With AM05, we obtain for Bi2Sb4O8S (P-1, No. 2) a harmonic mean of the directional hole effective masses of 0.992 m0.

Calculations on WSi3C4 (Amm2, No. 38) (-3% biaxial strain parallel to (001)) with DFT (LDA) yield a DOS within ~0.2 eV of EF of 0.247 states/eV per atom.

Calculations on Nb5Ti (C2/m, No. 12) with DFT (PBEsol) yield a DOS within ~0.2 eV of EF of 1.565 states/eV per atom, a G_VRH of 26.72 GPa, a VRH Young's modulus of 76.14 GPa, a polycrystalline Poisson's ratio ν (Hill average) of 0.424, an isotropic aggregate VP of 4.986 km s⁻¹ and a polycrystalline transverse sound velocity of 1.807 km s⁻¹.

Calculations on Fr2K2OBr2 (I4/mmm, No. 139) with PET-MAD-S 1.6 (machine-learned potential) yield a mean atomic volume of 37.6 A^3/atom.

Calculations on Cu3PS4 (P-43m) with PET-MAD-S 1.6 (machine-learned potential) yield a G_VRH of 34.68 GPa, a VRH Young's modulus of 91.33 GPa, a C11 of 111.1 GPa, a C12 of 68.93 GPa, a C44 of 48.42 GPa and a polycrystalline Poisson's ratio ν (Hill average) of 0.317.

Calculations on LaNiPtGa (R3m) with DFT (r2SCAN) yield a crystal density of 9.720 g/cm3, a nearest-neighbor distance averaged over all atoms of 2.626 angstrom, a cell length a of 4.271 angstrom, a cell parameter along the c axis of 15.00 angstrom and an average distance from the Pt site to its 10 nearest neighbors of 2.813 angstrom.

Calculations on Ag2AsS3 (Imm2, No. 44) with DFT (PBEsol) yield a G_VRH of 14.00 GPa, a VRH Young's modulus of 38.80 GPa, a polycrystalline Poisson's ratio ν (Hill average) of 0.386, an isotropic aggregate VP of 3.891 km s⁻¹, a polycrystalline transverse sound velocity of 1.677 km s⁻¹ and a Debye temperature ΘD from the average sound velocity of 202.8 K.

Calculations on RbTe (Pbam) with PET-OMAD-S (machine-learned potential) yield a mean atomic volume of 37.7 A^3/atom.